DFT results

Q: What does HSE06 give for a (100)-oriented film of Ti₂MoAl₃ (≈8-Å-thick layer with the outermost Al substituted by Ga, indices in the ordered crystal's lattice basis)?
A: The work function is 4.09 eV.

Q: What does rVV10 give for Cl_S (site 2 of 10) in Hf₂Zr₂VS₁₀ [P3m1] (1-in-30 replacement)?
A: The ΔE_sub is -0.44 eV.

Task: estimate the PBEsol result for Sn_Pd in L12 PdCu₃ [Pm3̄m] (1-in-8 replacement).
Answer: average DOS within approximately ±0.4 eV of the Fermi level 0.297 states/eV per atom

Task: estimate the PBEsol result for Ti₄V₉ [R3̄m].
Answer: average DOS within approximately ±0.4 eV of the Fermi level 1.592 states/eV per atom

Task: estimate the r2SCAN result for neutral Pd_In (next to 3 Au and 6 Pd) in PdNiAuIn₂ [P3m1] (30 atoms/cell).
Answer: mean outward relaxation of the nearest neighbours around the defect 0.028 Å and maximum displacement of a host atom from its unrelaxed position 0.199 Å

Q: What does HSE06 give for MgAgInSe₃(0 1 0) [Cm] (t_film = 8.5 Å)?
A: The mean distance to the closest neighbouring atom is 2.546 Å, the geometric slab thickness excluding atomic radii is 7.180 Å and the closest atom–atom distance is 2.507 Å.

Q: What does SCAN+rVV10 give for As_Se in KGaSe₂ [C2/c] (1-in-16 replacement)?
A: The theoretical largest energy gap near the Fermi level is 1.663 eV and the theoretical gap between the highest occupied and lowest unoccupied levels is 0.800 eV.

Q: What does r2SCAN give for YAgPd6O8 [Pm-3]?
A: The a is 5.776 Å.

Q: What does PBEsol give for BaMoO4 [C2/c]?
A: The threshold energy for strong absorption (10 per micrometer) is 4.236 eV, the R(589 nm) is 14.43 %, the refractive index at 589 nm is 2.225, the k at 589 nm is 0.000, the refractive index at 193 nm is 2.348 and the k at 193 nm is 0.753.

Q: What does PBEsol give for Ta₈Nb₃(1 1 0) [C2/m] (t_film = 13.3 Å)?
A: The average DOS within approximately ±0.2 eV of the Fermi level is 1.270 states/eV per atom.

Q: What does PET-OMAD-S+D3(BJ) (machine-learned potential) give for Sr₃AlGaAs₄ [C2]?
A: The G_VRH is 28.98 GPa, the Young's modulus (Voigt–Reuss–Hill average) is 72.89 GPa, the largest normal-mode wavenumber at the simulation cell's Brillouin-zone center is 340.6 cm-1, the formation energy referenced to the C2/c phases of Sr₃Ga₂As₄ and Sr₃Al₂As₄ is -0.543 meV per atom, the Poisson's ratio from the Hill-averaged bulk and shear moduli is 0.258 and the longitudinal sound speed in the polycrystalline material is 4.285 km/s.

Task: estimate the r2SCAN result for a (112̄0)-oriented film of BaPdAs (roughly 9 Å in thickness, outermost Pd sites occupied by Ni).
Answer: work function 3.13 eV